{"compound": "V_O at the 180° (100) domain wall in orthorhombic Pca2_1 HfO2", "system": "wall without tetragonal-mode reversal or polar-layer shift, one q = 0 defect per 51 Å² of wall, located at (0.25, 0.75, 0.25) in the non-polar parent cell, 3-fold O site", "method": "PBEsol on r2SCAN+rVV10 geometries", "remark": "not checked against measurements", "magnitude of the defect energy difference between the two domains [eV]": 0.001}
{"compound": "Y in place of Hf paired with a vacancy of O at the head-to-tail 90° domain wall on (011) in polar orthorhombic (Pca21) HfO2", "system": "a twin that exchanges b and c, by the operation (a,c,b), charge +1, defect at (0, 0, 0) and (0.25, -0.25, -0.25) of the non-polar parent's cell, 3-fold O site, one defect per 74 Å² of wall", "method": "LDA on r2SCAN+rVV10 geometries", "remark": "not checked against measurements; the periodic cell distorts the wall's potential step; uncorrected for its images' field, which can attract the wall", "magnitude of the defect energy difference between the two domains [eV]": 0.000}